Calculations on monoclinic LiBaSrMg<sub>2</sub>AlN<sub>4</sub> (P2<sub>1</sub>/m) with DD-RSH-CAM with spin-orbit coupling yield a computed electronic band gap of 3.06 eV. With HSE06 with spin-orbit coupling, we obtain for orthorhombic K<sub>3</sub>Na<sub>2</sub>In<sub>4</sub>I<sub>9</sub> (Immm) a computed electronic band gap of 1.79 eV. With r2SCAN, we obtain for triclinic LiZn<sub>6</sub>Mo<sub>16</sub>TcO<sub>56</sub> (P1) a computed electronic band gap of 1.43 eV. In the lab, LiGaSe2 (Pna21) shows a band gap of 3.34 eV (single crystal, 298 K). Calculations on tetragonal LiGaSe<sub>2</sub> (P4<sub>1</sub>2<sub>1</sub>2) with r²SCAN+rVV10 yield a computed electronic band gap of 2.58 eV. With HSE06, we obtain for AgAuAl2O4 (R-3m) a computed electronic band gap of 1.49 eV. With r²SCAN+rVV10, we obtain for cubic Sc<sub>16</sub>Sb<sub>15</sub>Te (Im-3m) a computed electronic band gap of 0.00 eV. With r2SCAN, we obtain for CsGaSb₄ (Pnma, No. 62) a computed electronic band gap of 0.63 eV. With r²SCAN+rVV10, we obtain for trigonal Ba<sub>2</sub>SF<sub>2</sub> (P-3m1) a computed electronic band gap of 3.62 eV. With HSE06, we obtain for rhombohedral MgNiAl<sub>6</sub>Nb<sub>2</sub>V<sub>6</sub>O<sub>32</sub> (R3) a computed electronic band gap of 2.46 eV. Calculations on rhombohedral Cd<sub>2</sub>SeS (R-3m) with HSE06 yield a computed electronic band gap of 0.62 eV. Calculations on triclinic Mg<sub>5</sub>Zn<sub>14</sub>AlO(OH)<sub>20</sub>F<sub>19</sub> (P1) with DD-RSH-CAM with spin-orbit coupling yield a computed electronic band gap of 7.38 eV. With HSE06, we obtain for orthorhombic YAl<sub>3</sub>C<sub>3</sub> (Pnma) a computed electronic band gap of 0.76 eV.